Simulation summary

* low-density a-InGaZnO$_4$ model with ρ = 4.75 g·cm⁻³, In atom (with a share of the trapped electrons; neighbours O at 2.24, 2.25, 2.44 and 2.63 Å; nearest metal Ga at 3.15 Å; 3.74 Å from the defect) at an O vacancy holding one H (charge -1; as H on metal; the missing O was bonded to 2 In and 1 Ga; nearest metals Ga at 1.7 Å, In at 2.6 Å, Ga at 3.2 Å, Zn at 3.3 Å and In at 3.5 Å): r²SCAN ΔSCF (remark: not checked against measurements; a learned potential made the glass; it may ionize in a larger cell; metals trap two of the electrons, and in HSE06 such forms are almost never as stable as charge +1; without the cell's charged background, about 0.2 eV higher per unit of positive charge) In 3d XPS binding energy shift vs. the mean over In atoms in the defect-free film -1.32 eV